{"compound": "SrMg₂V₂O₈", "space_group": "R3m, No. 160", "method": "DFT-HSE06", "remark": "doubtful: the cell and its end members may not have kept one structure", "mixing energy relative to Sr₃V₂O₈ and Mg₃V₂O₈ in the R3̄m structure [meV atom⁻¹]": 129.3}
{"compound": "Sr₂MgV₂O₈", "space_group": "R3̄m, No. 166", "method": "DFT-PBEsol", "remark": "doubtful: the cell and its end members may not have kept one structure", "mixing energy relative to Sr₃V₂O₈ and Mg₃V₂O₈ in the R3̄m structure [meV atom⁻¹]": 92.77}